Task: estimate the hybrid DFT (HSE06) result for Mn6CoPtNi4 (Amm2) (remark: doubtful: it includes the strain energy of another functional's geometry).
Answer: formation enthalpy -0.42 eV atom⁻¹